Computed values

r2SCAN+rVV10 run on tetragonal BaCoRuP2 in I-4m2, No. 119 finished: width of the spectral range with hyperbolic behavior = 0.00 eV, C*_ab = 5, lightness in CIE L*a*b* colour space = 71, color coordinate a* = 1, b* (yellowness/blueness) = 5, smallest principal plasma frequency ħω_p = 2.22 eV